Within B3PW91, HfTi3Si2C6 (P3m1, trigonal) (+0.8% uniaxial strain along [11-20]) is found to have a computed smallest direct gap of 1.895 eV.